Calculated properties

Formula & Space group & System & Theory & Remark & Result \\
\hline
Pd2Sn3 & P-3m1, No. 164 & - & MACE-MPA-0 (machine-learned potential) & - & lowest optical phonon at the zone centre (negative if imaginary) 48.37 cm⁻¹ \\
BBaBrO3Pb & P3, No. 143 & under biaxial strain of +2.4% in the (0001) plane & DFT-PBEsol & without LO-TO splitting & top optical phonon 1181 cm⁻¹ \\
AgY2 & P4/mmm, No. 123 & - & DFT-PBEsol & - & resistivity at 300 K 42 μΩ cm \\
Au2PdSn4 & R-3m, No. 166 & - & DFT-PBEsol & without LO-TO splitting & top optical phonon 181 cm⁻¹ \\
CdHg2In3Sb3Te3 & Cm, No. 8 & - & r2SCAN+rVV10 & - & volume 35 Å³ per atom \\
Au5Cr2Pt & I4/mmm, No. 139 & - & PBEsol+SOC & - & net moment 1.1 μB per atom \\
NaInO2 (sodium indate) & R3m, No. 160 & - & DFT-r2SCAN & - & lattice constant a 3.219 Å; lattice constant c 16.98 Å; density 5.554 g/cm³; mean distance to the nearest neighbour 2.260 Å \\
Fr2CuBr5 & P4/mmm & - & DFT-HSE06 & doubtful: it relaxed to a cell whose proportions differ from the given one's by over 8% & theoretical smallest direct gap 0.507 eV; shear modulus (Hill average) 4.00 GPa; Young's modulus (Hill average) 10.39 GPa; elastic constant C11 19.73 GPa; elastic constant C12 1.95 GPa; elastic constant C13 3.95 GPa \\